## Ca2AuP (Fm-3m), (110) surface
r2SCAN results
surface energy per unit area: 0.71 J m-2

## (110)-oriented orthorhombic Ge3Hf2 surface (Pmmn)
r2SCAN+rVV10 results
surface energy per unit area: 1.53 J m-2

## (130)-oriented orthorhombic IrO3Sr surface (Cmcm)
r2SCAN results
surface energy per unit area: 1.17 J m-2

## Re2C (P63/mmc), (10-11) surface
r2SCAN results
surface energy per unit area: 3.84 J m-2

## (101)-oriented monoclinic N5TiVZn3 surface (P21)
r2SCAN results
surface energy per unit area: 1.38 J m-2

## (100)-oriented triclinic Cs3RbS3Te3 surface (P1)
r2SCAN+rVV10 results
surface energy per unit area: 0.26 J m-2

## TiSi2C3 (R3m), (10-14) surface
r2SCAN results
remark: may be polar
surface energy per unit area: 2.29 J m-2

## (100)-oriented orthorhombic F4H2KMg2Na surface (Immm), another cut of the same face
r2SCAN results
surface energy per unit area: 1.01 J m-2

## (10-12)-oriented hexagonal BaCa3Na3 surface (P-6m2)
r2SCAN results
surface energy per unit area: 0.36 J m-2

## (11-20)-oriented hexagonal BaHg5 surface (P6/mmm)
r2SCAN results
surface energy per unit area: 0.37 J m-2

## (11-23)-oriented rhombohedral As10O12S12 surface (R-3m)
r2SCAN+rVV10 results
remark: perhaps lowered by a distortion
surface energy per unit area: 0.09 J m-2

## (11-1)-oriented triclinic FeO4V surface (P-1)
r2SCAN+U results
surface energy per unit area: 0.72 J m-2

## (20-3)-oriented monoclinic CuKO2 surface (C2/m)
r2SCAN+U results
remark: perhaps lowered by a distortion
surface energy per unit area: 0.40 J m-2

## (10-14)-oriented rhombohedral CLaSY surface (R3m)
r2SCAN results
surface energy per unit area: 0.72 J m-2

## (010)-oriented orthorhombic As2Mg2Zn surface (Fdd2)
r2SCAN+rVV10 results
surface energy per unit area: 0.64 J m-2

## (114)-oriented tetragonal CdMg2Se4Zn surface (I-42m)
r2SCAN+rVV10 results
surface energy per unit area: 0.76 J m-2

## C11b NbSi2 (I4/mmm), (001) surface
r2SCAN results
surface energy per unit area: 1.71 J m-2

## (0001)-oriented hexagonal N3Re4V surface (P-6m2)
r2SCAN results
surface energy per unit area: 1.28 J m-2

## (10-3)-oriented monoclinic CFeMn2 surface (P21/c)
r2SCAN results
surface energy per unit area: 1.84 J m-2

## Cu8GeTeS5 (Pmn21), (110) surface
r2SCAN results
remark: perhaps lowered by a distortion
surface energy per unit area: 0.24 J m-2

## La3BiO2Se (R3m), (01-18) surface
r2SCAN+rVV10 results
remark: may be polar
surface energy per unit area: 0.78 J m-2

## NiAs-type BeTe (P63/mmc), (10-10) surface
r2SCAN results
remark: perhaps lowered by a distortion
surface energy per unit area: 0.12 J m-2

## (010)-oriented orthorhombic Ge9Ir2V2 surface (Imm2)
r2SCAN results
surface energy per unit area: 1.41 J m-2

## (201)-oriented monoclinic N3Sc3Ti surface (Cm)
r2SCAN results
surface energy per unit area: 1.85 J m-2

## (11-20)-oriented rhombohedral O12Pb6U surface (R3)
r2SCAN results
remark: perhaps lowered by a distortion
surface energy per unit area: 0.43 J m-2

## ZnAlON (Pmc21), (010) surface
r2SCAN results
surface energy per unit area: 1.75 J m-2

## (10-12)-oriented hexagonal SV surface (P63/mmc)
r2SCAN results
surface energy per unit area: 1.23 J m-2

## (001)-oriented tetragonal Fe3Rh surface (I4/mmm)
r2SCAN results
surface energy per unit area: 2.39 J m-2

## (001)-oriented tetragonal Cr6F17H2Li21Mn2Si16 surface (I4/mmm)
r2SCAN results
remark: perhaps lowered by a distortion
surface energy per unit area: 1.63 J m-2

## (100)-oriented orthorhombic AlBi2Ga2InSb2 surface (Pmm2)
r2SCAN results
surface energy per unit area: 0.47 J m-2

## (3-2-12)-oriented rhombohedral F7KMo surface (R3)
r2SCAN+rVV10 results
surface energy per unit area: 0.30 J m-2

## (105)-oriented tetragonal CaCu2Ga8 surface (I4/mmm)
r2SCAN results
surface energy per unit area: 0.87 J m-2